DFT results

With LDA, we obtain for rutile-phase TiO2 containing 2 La in place of Ti and 1 vacant O site per 12 formula units (most stable of the configurations considered, sp. gr. P1, a ≤ b (ideal rutile axes), single domain at 0 K, cell fixed at its stress-free shape and volume) (remark: the same calculation in r2SCAN+rVV10 missed its lab check; the rutile cell is probably only metastable; the rutile cell is partly reconstructed; the rutile cell can't hold a distortion that may lower it; the cell is polar, so this may be a frozen ferroelectric's response; undoped rutile TiO2 comes out much too soft) an average static dielectric constant of 46.4, a static dielectric constant ε_0 in the a direction of 38.0, a zero-frequency dielectric constant for E ∥ b of 59.9 and a static relative permittivity along the c axis of 41.4.

With RPBE//rev-vdW-DF2, we obtain for the elementary step CHCHCHCC* → CHCHCH* + C2* over the Si termination of CoSi2(111) covered by an additional 16.1 Si atoms per nm² (periodic surface cell of 1.12 square nanometres) (remark: the surface itself rearranges) an energy barrier for the surface reaction from the adsorbed initial state of 1.64 eV and a transition-state destabilization relative to the clean surface, both energies referenced to the gas (positive = less stable) of 1.13 eV.

Calculations on Rh interstitial in hydrogenated amorphous silicon nitride (a-SiN:H, 20 at.% H) (net charge 0, mean of per-cell minimum-energy sites) with r²SCAN (remark: the glass is a bond-switching model; the guest binds to a flaw of the glass in some cells) yield a Bader charge on the Rh atom of -0.33 e and a total magnetic moment of 1 Bohr magnetons.

With r2SCAN ΔSCF on r2SCAN+rVV10 geometries, we obtain for an N atom (in a molecule with no bond to the surface; bonded to C and N; accepting an H bond from O) of intact adsorbed 1,2,4-triazole on am-SiO2 with a surface OH concentration of 4.1 per nm² (adsorbed at a surface density of 0.69 × 10¹⁴ per cm²) (remark: not checked against measurements; one small patch, and a learned potential made the glass; the surface is metastable, as it has a lower form) a core-level N 1s binding-energy shift (relative to N bonded to C and N in gaseous triazole) of 0.20 eV, an initial-state part of the N 1s shift (relative to N bonded to C and N in gaseous triazole) of 1.07 eV and a final-state (screening) part of the N 1s shift (relative to N bonded to C and N in gaseous triazole) of -0.87 eV.

Calculations on a (001) SrTiO3/BaTiO3 perovskite SL (2 and 2 cation planes in turn, stress-free, space group Cm) with r2SCAN+rVV10 (remark: not checked against measurements) yield a calculated bandgap energy of 2.46 eV.

With r2SCAN+rVV10, we obtain for O in place of N at the 180° domain wall on (21-30) in wurtzite GaN (an IDB* with a kink every 2½ cells, whose step moves those kinks, charge +1, one defect per 87 Å² of wall) a smallest O bond length, most stable domain-wall configuration of 1.98 Å, a Bader charge on O at the lowest-energy domain-wall site of -1.36 e, a shortest bond length of O in the energetically favoured domain of 2.02 Å and an O Bader charge in the more stable domain of -1.35 e.

With r2SCAN+rVV10, we obtain for the reaction Ru(EtCp)(NC4H4) → C11H12NRu* + H* (by C-H scission; Ru(EtCp)(NC4H4) = (ethylcyclopentadienyl)(pyrrolyl)ruthenium) on bare C54-TiSi2(001) (1.57 nm² cell) (remark: the slab has a lower form) a Bader charge on the reacting Ti atom in the transition state of 1.39 e, a Bader charge on the reacting C atom in the transition state of -0.43 e and a Bader charge on the reacting H atom in the transition state of -0.16 e.

With PW6B95-D3(BJ)//ωB97X-D3(BJ), we obtain for the gas-phase ligand exchange AlCl3 + AlH3 → AlHCl2 + AlH2Cl (remark: not checked against measurements) a reaction enthalpy ΔH_r (298 K) of -18.9 kJ mol⁻¹.

With r2SCAN+rVV10, we obtain for aluminum and silicon co-doped monoclinic HfO2 (P21/c) on 12.5% and 6.25% of cation sites respectively, with 3.12% of O sites vacant for charge compensation (zero pressure, one Hf26Al4Si2O62 SQS) an effective coordination number (ECN) of O of 2.9 and an average bond distance of O to its bonded neighbors of 2.021 Å.

Calculations on the gas-phase reaction GaMe2(OiPr) + HF → GaMeF(OiPr) + CH4 with ωB97M(2)//PBE0-D3(BJ) (remark: not checked against measurements; the barrier from the reactants' complex may be much higher) yield a H_TS − ΣH(separated reactants) at 298 K, one step of 35.9 kJ mol⁻¹.

With rev-vdW-DF2, we obtain for Ru(0001) with adsorbed Zn(C2H5) a net charge of the adsorbed species by Bader analysis of 0.20 e, an adsorption-induced work function change at a coverage of one adsorbate per 1.02 nm² of -0.20 eV and a maximum harmonic vibrational wavenumber of the adsorbate of 3001 1/cm.

With r2SCAN+rVV10//rev-vdW-DF2, we obtain for breakdown of RhH(CO)3 already adsorbed on rhodium (111) into RhH(CO)2* and CO* (remark: the same calculation in rev-vdW-DF2 missed its lab check; the slab's lower magnetic state isn't used) an energy barrier for the surface reaction from the adsorbed initial state of 0.23 eV.

Calculations on a Si vacancy near the interface of SiO2 on Si(110) (1.0 Å into the Si from interface 1, at a site bonded to 1 O + 3 Si) with HSE06 (remark: one site in one model) yield an integrated spin density in charge state -2 of 0.00 Bohr magnetons and a shortest O-Si distance across the vacancy in charge state -2 of 1.66 Å.

With vdW-DF2, we obtain for H2S adsorbed at the bare (100) face of cubic TaN, distorted (coverage 0.65 × 10¹⁴ cm⁻², molecular state) (remark: the same calculation in r2SCAN+rVV10 missed its lab check; the thin slab distorts; the surface is metastable, as it has a lower form; at best metastable, as a reacted form is lower in r2SCAN+rVV10) an E_slab+ads − E_slab − E_ads,free of -0.61 eV.

With rev-vdW-DF2, we obtain for the reaction TiCl4* → TiCl3* + Cl* on N/Ti-terminated TiN(100) (remark: this method missed its lab check) an energy barrier for the surface reaction from the adsorbed initial state of 1.23 eV and a TS energy vs. gas-phase reactant of -2.61 eV.

With r²SCAN, we obtain for off-center C on the Al site in RuAl [Pm-3m, #221] (remark: not checked against measurements) a formation energy above that of the most favorable C site, at the Ru-rich extreme where the formation energy of a native defect falls to zero of 1.16 eV, a formation energy above that of the most favorable C site, at the Al-rich extreme where the formation energy of a native defect falls to zero of 2.11 eV and a ΔE_f relative to the most stable C site (midpoint chemical potentials) of 1.63 eV.

Calculations on an O atom (bonded to 1 In and 3 Zn; 2.88 Å from the defect) at an O vacancy (charge 0; the missing O was bonded to 2 In and 2 Zn; nearest metals In at 1.4 Å, Zn at 1.8 Å, Zn at 2.6 Å, In at 2.6 Å and Zn at 3.1 Å) in amorphous In-Ga-Zn oxide (In:Ga:Zn = 5:1:3) with r²SCAN (remark: not checked against measurements; a learned potential made the glass; with the core hole its sign may differ) yield an initial-state O 1s core-level binding energy shift relative to the O average in the defect-free film of 0.33 eV and a defect-induced initial-state shift in the O 1s binding energy of the same atom of 0.19 eV.

With ωB97X-D3(BJ), we obtain for gaseous Sn(SiHCl2)Cl3 a permanent electric dipole moment (μ) of 2.95 D.

With r²SCAN, we obtain for interstitial O at the 52.2° Σ75 asymmetric GB in bcc Mo with (3 -4 0)/(2 -11 10) planes (site at rank 2 of 142 in descending stability according to a machine-learned interatomic potential, solute atoms per area 0.67 nm⁻²) a min. O-Mo interatomic distance, d_min of 2.08 Å, a Bader-analysis charge state of the oxygen solute (negative = electrons gained) of -1.22 e and a V_Voronoi(O solute) of 12.6 Å3.

Calculations on a magnesium substitutional on hafnium in tetragonal HfO2 (using elemental reference phases for the atomic chemical potentials) with r2SCAN with HSE06 band edges (remark: not checked against measurements) yield an E_form (E_F at midgap) of 3.45 eV and a stable charge state q at midgap E_F of -2 e.

Calculations on a free-standing ZrO2 slab (parent phase: polar orthorhombic Pca21, orientation: (010), cation layers: 6) (polarization axis c, +1.5% applied biaxial strain, adsorbate-free) with r2SCAN+rVV10 (remark: not checked against measurements; it may have no barrier to the lower form; only metastable) yield a separation of cation layers 1 and 2 (layer 1 outermost, mean of the two faces) of 2.233 Å, a separation of cation layers 2 and 3 (layer 1 outermost, mean of the two faces) of 2.689 Å and a separation of cation layers 3 and 4 (layer 1 outermost, mean of the two faces) of 2.304 Å.

With PBEsol, we obtain for titanium segregated at the Mo(110)∥TiN(001) coincidence interface (one impurity atom per 0.84 nm², near-coincidence match of 12:10 surface cells, in-plane rotation 26.2°, misfit accommodated by straining TiN -1.9% and -4.1%) (remark: the same calculation in r2SCAN missed its lab check; an idealized interface, with no sites tried inside the TiN; the fracture surfaces are metastable) a Δ(2γ_int) per solute atom in the Rice-Wang model, solute on the Mo fracture surface (negative = embrittling) of -0.11 eV.

With r2SCAN+rVV10, we obtain for one N2 molecule in amorphous Si46N32C26H28 (SiCN:H, [H] = 21 at.%) (lowest-energy interstitial site of one cell, centre 2.14 Å from the nearest pristine host atom, shortest contact with the host N···H 2.34 Å, static configuration) (remark: the glass is a bond-switching model; bonds of the glass change; for the intact gas, which may also react with the glass) a net Bader charge on the molecule of -0.05 e, an intramolecular bond distance of 1.113 Å, a largest atomic displacement u_max (glass atoms only) of 1.46 Å and a strain energy of the glass network of 0.04 eV.

With ωB97M-V//ωB97X-D3(BJ), we obtain for the gas-phase dissociation GaMe2(tBu) → GaMe(tBu) + CH3 (remark: not checked against measurements) a bond dissociation energy at 0 K of 3.19 eV.

Calculations on the gas-phase ion-pair formation e⁻ + Ru(Me-amd)(CO)2 → Ru(Me-amd)(CO)⁻ + CO⁺ + e⁻ (Me-amd: N,N'-dimethylacetamidinato) with B2GP-PLYP-D3(BJ)//ωB97X-D3(BJ) (remark: not checked against measurements) yield a thermochemical onset at 0 K of 15.35 eV.

Calculations on gaseous VO(NH2)⁻ (quartet, anion of: amidooxovanadium) with PBE0-D3(BJ)//ωB97X-D3(BJ) (remark: the doublet is spin-contaminated, so the true gap may differ much) yield a doublet–quartet electronic energy gap (E_D − E_Q) of 0.45 eV.

With PBEsol ΔSCF on r2SCAN+rVV10 geometries, we obtain for a C atom (in CHO2; bonded to H and 2 O) of reacted HCOOH (split into CHO2 (on Si) and H (on Si)) on bare Si(100) in the p(2×2) buckled-dimer reconstruction (adsorbed at a surface density of 0.85 × 10¹⁴ per cm²) (remark: other products may be lower; less sure, as electrons probably drifted into a level that the hole pulls down) a BE(C 1s) relative to E_vac of the surface prior to adsorption (single-line experimental calibration) of 292.74 eV.

With harmonic transition-state theory on r2SCAN+rVV10//rev-vdW-DF2, we obtain for P2(ads) → 2 P(ads) on mixed-terminated (Al/Ir) IrAl(110) (remark: the same calculation in rev-vdW-DF2 missed its lab check on barriers; no saddle, and the path may rise further) a log10 of the reverse rate constant in s⁻¹ at 300 °C, per site at unit coverages of 10.7.

With HSE06-D3(BJ)//r2SCAN+rVV10, we obtain for the reaction N-AlEt2* + H → N-AlEt* + C2H6 (ligand's removal by a hydrogen atom; following N-H* + AlEt3 → N-AlEt2* + C2H6; the grafted Al is bonded to one N and one NH2 of the surface) on AlN(10-10), with one NH2 on each top Al and one H on each top N (0.93 nm² cell) (remark: not checked against measurements) an energy of adsorption before reaction, with negative values for bound states of -0.04 eV, a reaction energy after desorption of the gaseous product, relative to the separated reactants of -1.29 eV, an E_rxn with the gaseous product still adsorbed, relative to the separated reactants of -1.56 eV and an energy of desorption of the gaseous product of 0.27 eV.

With rev-vdW-DF2, we obtain for TiP [P63/mmc] a closest P-Ti contact of 2.429 Å and a d_min(Ti-Ti) of 3.121 Å.

With HSE06 on r2SCAN geometries, we obtain for an O atom (bonded to 1 In and 2 Ga at 1.82 to 2.22 Å) in a-InGaZnO (In:Ga:Zn = 3:2:1) (pristine structure from quench run 2) (remark: such values missed their lab check; a learned potential made the glass) an electric quadrupole coupling constant C_Q of the O-17 nucleus of 5.69 MHz.

With r²SCAN, we obtain for an O atom (bonded to 2 In and 2 Zn; 3.09 Å from the defect) at an O vacancy (charge +2; the missing O was bonded to 1 In and 3 Zn; nearest metals In at 2.0 Å, Zn at 2.4 Å, Zn at 2.4 Å, Zn at 2.5 Å and Zn at 3.1 Å) in a-InGaZnO (In:Ga:Zn = 1:1:4) (remark: such values missed their lab check; a learned potential made the glass) an electric quadrupole coupling constant C_Q of the O-17 nucleus of 2.14 MHz and an electric field gradient asymmetry parameter of 0.43.